Simulation summary

LuYTl2Te3S [Pm], lattice parameters set to LaYTl2Te3S values by RS-DDH → computed band gap 1.69 eV
ZnN6 [C2] by PBEsol → mean electronic relative permittivity 3.070, long-wavelength refractive index (mean over directions) 1.752
NbRu5Si4 [P4/mmm] by PBEsol → lowest optical phonon at the zone centre (negative if imaginary) 41.76 cm⁻¹
Pd3In [Pm-3m], +0.75% isotropic strain within the (111) plane by PBEsol → lowest optical phonon at the zone centre (negative if imaginary) 122.0 cm⁻¹
Ti2InN [R-3m] by PBEsol (remark: without LO-TO splitting) → highest zone-center phonon 601 cm⁻¹
Be3Hg2ZnS6 [P3m1], -1.2% isotropic strain within the (0001) plane by PBEsol → energy relative to the unstrained cell 2.186 meV/atom, mean in-plane stress, positive in tension -1.626 GPa
CdMg3SeTe3 [R3m], at 2 gigapascals by r²SCAN → lattice constant a 4.443 Å, lattice constant c 43.44 Å, density 4.340 g/cm³, mean distance to the nearest neighbour 2.680 Å, mean distance from the Mg site to its 4 nearest neighbours 2.724 Å
Pb3SnSeTe3 [P4/mmm], (001) in-plane biaxial strain of +3%, no out-of-plane cell relaxation by GAM → computed band gap 0.36 eV